Calculated properties

Task: estimate the HSE06 hybrid DFT result for monoclinic ordered CdS0.4Se0.2Te0.4 [Cm, monoclinic].
Answer: E_f -0.66 eV per atom

Task: estimate the r2SCAN meta-GGA result for Zr4N3O [Cmmm].
Answer: E_f -2.16 eV per atom

Q: What does DFT-LDA give for Ca2HgO2I2 [C2/m]?
A: The E_f is -2.19 eV per atom.

Task: estimate the r2SCAN meta-GGA result for orthorhombic V3Re4Si [Pmmm, orthorhombic].
Answer: E_f -0.40 eV per atom

Q: What does HSE06 hybrid DFT give for monoclinic Co2Ag2CuRu [C2/m, monoclinic] (remark: doubtful: it includes the strain energy of another functional's geometry)?
A: The E_f is 0.28 eV per atom.

Task: estimate the HSE06 hybrid DFT result for tetragonal Pt5Au [P4/mmm, tetragonal].
Answer: E_f 0.01 eV per atom

Task: estimate the r²SCAN-L result for monoclinic Ag2Cu3NiSn2 [Pm, monoclinic] (remark: doubtful: it includes the strain energy of another functional's geometry).
Answer: E_f 0.08 eV per atom

Q: What does TM give for trigonal Sc2TiC3 [P-3m1, trigonal] (remark: doubtful: it includes the strain energy of another functional's geometry)?
A: The E_f is -0.47 eV per atom.

Q: What does RPA@r²SCAN give for cubic strontium boride [Pm-3m, cubic]?
A: The E_f is -0.50 eV per atom.
In the lab, it shows a formation enthalpy of -50.4 kcal/mol (298 K).

Task: estimate the DFT (PBEsol) result for MgBi2N [P63/mmc].
Answer: E_f 0.42 eV per atom

Task: estimate the LAK result for cubic VPt7 [Fm-3m, cubic] (remark: doubtful: it includes the strain energy of another functional's geometry).
Answer: E_f -0.17 eV per atom

Task: estimate the BEEF-vdW result for tetragonal TiAgGe2 [P4/nmm, tetragonal].
Answer: E_f -0.16 eV per atom

Task: estimate the HSE06 hybrid DFT result for orthorhombic NiPtSn8 [C222, orthorhombic] (remark: doubtful: it includes the strain energy of another functional's geometry).
Answer: E_f -0.18 eV per atom

Q: What does DFT (PBEsol) give for cubic VCu3 [Fm-3m, cubic]?
A: The E_f is 0.15 eV per atom.

Task: estimate the AM05 result for orthorhombic ordered Ge0.4Si0.6 [Imma, orthorhombic] (remark: doubtful: it includes the strain energy of another functional's geometry).
Answer: E_f 0.02 eV per atom

Task: estimate the HSE06 hybrid DFT result for trigonal IrNi3Ag6Al2 [P3m1, trigonal] (remark: doubtful: it includes the strain energy of another functional's geometry).
Answer: E_f 0.17 eV per atom

Task: estimate the DFT (PBEsol) result for La2Pd2AlInGa4 [Pmm2].
Answer: E_f -0.73 eV per atom

Task: estimate the r2SCAN meta-GGA result for PdCu2Zn2 [R-3m].
Answer: E_f -0.24 eV per atom

Task: estimate the DFT (PBEsol) result for Pt5Cu [Cmmm].
Answer: E_f -0.08 eV per atom

Task: estimate the r²SCAN+SOC result for rhombohedral InGaAl5P7 [R3m, rhombohedral] (remark: doubtful: it includes the strain energy of another functional's geometry).
Answer: E_f -0.65 eV per atom

Task: estimate the r2SCAN meta-GGA result for hexagonal CuLaPd [P-62m, hexagonal].
Answer: E_f -0.54 eV per atom

Q: What does r2SCAN meta-GGA give for trigonal ordered Ba1.5Ca0.5HfSe4 [P-3m1, trigonal]?
A: The E_f is -1.88 eV per atom.

Q: What does optPBE-vdW give for orthorhombic Co6GaAl5 [Cmmm, orthorhombic] (remark: doubtful: it includes the strain energy of another functional's geometry)?
A: The E_f is -0.54 eV per atom.

Q: What does rev-vdW-DF2 give for trigonal Hf2VS4Se2 [P3m1, trigonal]?
A: The E_f is -1.22 eV per atom.

Task: estimate the DFT-LDA result for tetragonal MnTiMoCo [P4mm, tetragonal] (remark: doubtful: it includes the strain energy of another functional's geometry).
Answer: E_f -0.09 eV per atom

Q: What does DFT-LDA give for C14H14Cl2N2OCd [P-1] (remark: doubtful: it includes the strain energy of another functional's geometry)?
A: The E_f is -0.27 eV per atom.

Q: What does SOGGA give for tetragonal ordered Mg0.5Zn0.5Rh2Ga [I-4m2, tetragonal] (remark: doubtful: it includes the strain energy of another functional's geometry)?
A: The E_f is -0.64 eV per atom.

Task: estimate the PET-MAD-S 1.6 (machine-learned potential) result for tetragonal TiZnBi [I4/mmm, tetragonal].
Answer: E_f -0.24 eV per atom

Task: estimate the r2SCAN meta-GGA result for orthorhombic thorium oxide difluoride [Pmmn, orthorhombic].
Answer: E_f -4.29 eV per atom
In experiments on ThOF2 (phase not stated), the formation enthalpy is -1665.2 kJ/mol (298 K).

Q: What does r2SCAN meta-GGA give for hexagonal chromium diphosphide [P6_3/mmc, hexagonal]?
A: The E_f is -0.27 eV per atom.

Task: estimate the HSE06 hybrid DFT result for orthorhombic MgIrSn2 [Cmcm, orthorhombic] (remark: doubtful: it includes the strain energy of another functional's geometry).
Answer: E_f -0.43 eV per atom

Task: estimate the DFT (PBEsol) result for rhombohedral SrGa2As2 [R-3m, rhombohedral].
Answer: E_f -0.63 eV per atom